Simulation summary

Crystal; Space group; Case; Theory; Remark; Substitutional energy [eV]
titanium niobium boride Ti2NbB4; Immm, orthorhombic; Zr_Nb center, sublattice concentration 1/5; optB88-vdW; doubtful: it includes the strain energy of another functional's geometry; -0.12
Nb-Al-Sn compound Nb5AlSn2; C2/c, monoclinic; Hf_Nb center (15-fold site), sublattice concentration 1/20; DFT-r2SCAN; -; -0.29
orthorhombic BaO3Ti; -; As_Ti center, sublattice concentration 1/6; DFT-PBEsol; -; 6.80
indium antimonide InSb; P3m1, trigonal; Sn_Sb center, sublattice concentration 1/18; DFT-PBEsol; doubtful; 0.61
Cd3SeTe2; Cc, monoclinic; P_Se center, sublattice concentration 1/6; DFT-PBEsol; -; 1.83
yttrium scandium indium nitride YSc2InN; P2/m, monoclinic; Ti_Sc center, sublattice concentration 1/12; SOGGA; doubtful: it includes the strain energy of another functional's geometry; 0.77
Al2PAs; C222; Si substituting for As (site 1 of 2), 1 in 12; MACE-MPA-0 (machine-learned potential); -; 1.69
TiW2Mn; F-43m; Fe substituting for Mn, 1 in 8; PET-OMat-S (machine-learned potential); -; 0.16